Simulation summary

formula & space group & case & theory & d$_{min}$(He-Ta) [Å] & d$_{min}$(He-N) [Å] & distance from He to the nearest ideal Ta lattice site [Å] & He hop length [Å] \\
\hline
tantalum nitride (TaN) & P$\bar{6}$2m, no. 189 & interstitial He (He$_{i}$) diffusion, at the highest-energy transition state for diffusion along [001], He coordinated by 3 Ta and 3 N & r2SCAN & 1.72 & 1.93 & 1.54 & 1.55 \\